Task: estimate the PBE result for a neutral titanium-on-strontium antisite in Sr2TiMnO6 [No. 225] (vs. pure elements, 40 atoms/cell) (remark: not the ground state; doubtful: it includes the strain energy of another functional's geometry).
Answer: ΔE_f 2.12 eV

Q: What does PBE give for BaAg2TiSe4(010) [No. 23] (film thickness 11.2 Å) (remark: doubtful: it includes the strain energy of another functional's geometry)?
A: The γ_surf is 0.10 J/m2.